DFT results

Formula & Case & Functional & Remark & Result \\
\hline
bare TiN(100) & reaction Ru(chd)(CO)3 → Ru(chd)(CO)2* + CO* (Ru(chd)(CO)3 = tricarbonyl(1,3-cyclohexadiene)ruthenium) at a full inhibitor layer of pyridine (bound by pyridine → C5H4N* + ½ H2; 4.5 per nm²), 1.78 nm² cell, gas at 10 Pa & transition-state theory on r2SCAN+rVV10 & not checked against measurements; a higher saddle may lie on the way; from a constrained structure, not a true saddle; with estimated vibrations & log10 of the reverse rate constant in s⁻¹ at 250 °C 6.4 \\
hydroxylated monoclinic ZrO2(-111), with 4.5 bridging OH per nm² & reaction O-H* + HfCp2Me2 → O-Hf(C5H5)2Me* + CH4 (HfCp2Me2 = bis(cyclopentadienyl)dimethylhafnium), 1.33 nm² cell, gas at 10 Pa & transition-state theory on optB88-vdW//r2SCAN+rVV10 & r2SCAN+rVV10 missed its lab check on sticking probabilities & log10 of the reverse rate constant in s⁻¹ at 250 °C -8.3; base-10 logarithm of the reactive sticking coefficient, 250 °C -0.2 \\
clean Cu(111) & reaction Hf(OtBu)4 → Hf(OtBu)3* + OtBu* (Hf(OtBu)4 = tetrakis(tert-butoxo)hafnium) at a full inhibitor layer of butanethiol (bound by BuSH → C4H9S* + ½ H2; 6.1 per nm²), 1.48 nm² surface unit cell, gas-phase pressure of 10 Pa & transition-state theory on r2SCAN+rVV10 & not checked against measurements; a higher saddle may lie on the way; a product has no bond to the surface, and might desorb; a surface atom is drawn up, over an unknown barrier; an inhibitor lifts off the surface, over an unknown barrier; an unconfirmed saddle; includes a rearrangement of the surface; the inhibitors move aside, over an unknown barrier; with estimated vibrations & log10 of the reverse rate constant in s⁻¹ at 250 °C 10.7 \\
amorphous Si$_{3}$N$_{4}$ with 4.3 NH$_{2}$ and 4.3 NH per 100 Å² of surface & reaction N-H* + SiH2I2 → N-SiH2I* + HI, 1.16 nm² surface unit cell, gas-phase pressure of 10 Pa & transition-state theory on rev-vdW-DF2//r2SCAN+rVV10 & this method missed its lab check on sticking probabilities; its edge-sharing tetrahedra may be unusually reactive; one patch of a glass that a learned potential made; the adsorbed by-product has given its proton to another atom; the slab has a lower form & log10 of the reverse rate constant in s⁻¹ at 250 °C 3.5 \\
clean W(110) & reaction Zr(NMe2)4 → C8H23N4Zr* + H* (by C-H scission; Zr(NMe2)4 = tetrakis(dimethylamido)zirconium) at a full inhibitor layer of bis(dimethylamino)dimethylsilane (bound by SiMe2(NMe2)2 → SiC4H12N* + C2H6N*; 1.3 per nm²), less one molecule per cell,, 1.48 nm² surface unit cell, gas-phase pressure of 10 Pa & transition-state theory on r2SCAN+rVV10 & not checked against measurements; with estimated vibrations & log10 of the reverse rate constant in s⁻¹ at 250 °C 1.6; base-10 logarithm of the reactive sticking coefficient, 250 °C 0.0 \\
amorphous Al2O3 with 7.2 OH per nm² & reaction [C6H6N]* + Mo(PhEt)2 → [C6H6N]Mo(PhEt)* + PhEt (Mo(PhEt)2 = bis(ethylbenzene)molybdenum) at a full inhibitor layer of aniline (bound by aniline + OH* → C6H6N* + H2O; 4.5 per nm²), 1.11 nm² cell, gas at 10 Pa & transition-state theory on r2SCAN+rVV10 & not checked against measurements; from a constrained structure, not a true saddle; one patch of a glass that a learned potential made; the slab has a lower form; with estimated vibrations & log10 of the reverse rate constant in s⁻¹ at 250 °C -7.5; base-10 logarithm of the reactive sticking coefficient, 250 °C -41.4 \\
a-HfO$_{2}$ with a surface OH coverage of 6.7 per nm² & reaction O-H* + Ru(tmm)(CO)3 → O-Ru(CO)3(tmm·H)* (Ru(tmm)(CO)3 = tricarbonyl(trimethylenemethane)ruthenium) at a full inhibitor layer of trimethoxy(propyl)silane (bound by Si(nPr)(OMe)3 + H* → SiC5H13O2* + CH4O; 2.5 per nm²), less one molecule per cell,, 1.19 nm² surface unit cell, gas-phase pressure of 10 Pa & transition-state theory on optB88-vdW//r2SCAN+rVV10 & not checked against measurements; one patch of a glass that a learned potential made; other bonds change too; with estimated vibrations & log10 of the reverse rate constant in s⁻¹ at 250 °C -1.2 \\
Cu native-oxide surrogate, Cu$_{2}$O(100) with 5.6 bridging OH per square nanometer & reaction O-H* + AlMe2(OiPr) → O-AlMe2* + iPrOH (AlMe2(OiPr) = isopropoxodimethylaluminium), 1.43 nm² surface unit cell, gas-phase pressure of 10 Pa & transition-state theory on optB88-vdW//r2SCAN+rVV10 & r2SCAN+rVV10 missed its lab check on sticking probabilities & log10 of the reverse rate constant in s⁻¹ at 250 °C 6.5; base-10 logarithm of the reactive sticking coefficient, 250 °C 0.0 \\
clean Ru(0001) & reaction HfCp(NMe2)3 → C11H22HfN3* + H* (by C-H scission; HfCp(NMe2)3 = (cyclopentadienyl)tris(dimethylamido)hafnium) at a full inhibitor layer of HCOOH (bound by HCOOH → CHO2* + ½ H2; 7.6 per nm²), 1.57 nm² surface unit cell, gas-phase pressure of 10 Pa & transition-state theory on rev-vdW-DF2//r2SCAN+rVV10 & not checked against measurements; a product has no bond to the surface, and might desorb; an unconfirmed saddle; the inhibitors move aside, over an unknown barrier; with estimated vibrations & log10 of the reverse rate constant in s⁻¹ at 250 °C 12.8 \\
bare Mo(110) & reaction MoCl5 → MoCl4* + Cl* at a full inhibitor layer of pyrrole (bound by pyrrole → C4H4N* + ½ H2; 4.6 per nm²), 1.54 nm² cell, gas at 10 Pa & transition-state theory on r2SCAN+rVV10 & not checked against measurements; each molecule is taken to wait as the bound ion; from a constrained structure, not a true saddle; the inhibitors move aside, over an unknown barrier; the top may be a constrained point on the way into the layer; with estimated vibrations & log10 of the reverse rate constant in s⁻¹ at 400 °C 1.6 \\
wurtzite CoO(0001) with 5.7 bridging OH per nm² (a model of cobalt's native oxide) & reaction OH* + BuSH → SBu* + H2O (BuSH = butanethiol), 1.40 nm² cell, gas at 10 Pa & transition-state theory on rev-vdW-DF2//r2SCAN+rVV10 & this method missed its lab check on sticking probabilities; this method nearly closes the oxide's gap & log10 of the reverse rate constant in s⁻¹ at 250 °C 11.2; base-10 logarithm of the reactive sticking coefficient, 250 °C 0.0 \\
clean Pt(111) & reaction MoO2Cl2 → MoO2Cl* + Cl* at a full inhibitor layer of bis(dimethylamino)dimethylsilane (bound by SiMe2(NMe2)2 → SiC6H17N2* + ½ H2; 1.2 per nm²), less one molecule per cell,, 1.67 nm² surface unit cell, gas-phase pressure of 10 Pa & transition-state theory on optB88-vdW//r2SCAN+rVV10 & not checked against measurements; with estimated vibrations & log10 of the reverse rate constant in s⁻¹ at 400 °C 10.9; log10 of the site-normalised forward rate (s⁻¹) at 400 °C, reverse step neglected 4.2 \\
a-TiO$_{2}$ with a surface OH coverage of 4.1 per nm² & reaction C2H3O2* + H2O → AcOH + OH* at a full inhibitor layer of acetic acid (bound by AcOH + OH* → C2H3O2* + H2O; 4.1 per nm²), 1.46 nm² surface unit cell, gas-phase pressure of 10 Pa & transition-state theory on rev-vdW-DF2//r2SCAN+rVV10 & r2SCAN+rVV10 missed its lab check on layers' densities and losses; one patch of a glass that a learned potential made & log10 of the reverse rate constant in s⁻¹ at 250 °C 12.8; k$_{B}$ T² d ln k$_{des}$/dT for the gaseous product at 250 °C 1.09 eV; log10 of the first-order rate constant for desorption of the gaseous product in s⁻¹ at 250 °C 7.0; base-10 logarithm of the reactive sticking coefficient, 250 °C -2.7 \\
a-SiO$_{2}$ with a surface OH coverage of 4.1 per nm² & reaction O-H* + Ru(acac)3 → O-Ru(acac)2* + Hacac (Ru(acac)3 = tris(acetylacetonato)ruthenium) at a full inhibitor layer of acetic acid (bound by AcOH + OH* → C2H3O2* + H2O; 3.4 per nm²), less one molecule per cell,, 1.45 nm² surface unit cell, gas-phase pressure of 10 Pa & transition-state theory on optB88-vdW//r2SCAN+rVV10 & not checked against measurements; from a constrained structure, not a true saddle; one patch of a glass that a learned potential made; the slab has a lower form; the top may be a constrained point on the way into the layer; with estimated vibrations & log10 of the reverse rate constant in s⁻¹ at 250 °C 4.4; base-10 logarithm of the reactive sticking coefficient, 250 °C -11.2 \\